| compound | space group | system | method | remark | result |
|---|---|---|---|---|---|
| In4Al2Sb3As3 | P-4m2 | -2.4% biaxial strain in the (001) plane | r2SCAN | - | lattice constant a 4.275 Å; lattice constant c 19.07 Å; density 5.257 g/cm³; mean distance to the nearest neighbour 2.622 Å; shortest distance from Sb to its first shell of neighbours 2.642 Å; longest distance from Sb to its first shell of neighbours 2.779 Å |
| Cr₂Ir | C2/m, monoclinic | - | PBEsol | doubtful | lattice constant a 9.047 Å; lattice constant c 6.171 Å |